Simulation summary

BEEF-vdW run on MgMo2O5 (Cmcm) (remark: doubtful: the cell's symmetry or starting geometry may have kept it from a lower structure) finished: density of states within about 0.4 eV of the Fermi level = 0.484 states/eV per atom
HISS run on In5NP4 (R3m), (11-20) surface plane, 8.1 Å slab finished: calculated band gap = 1.86 eV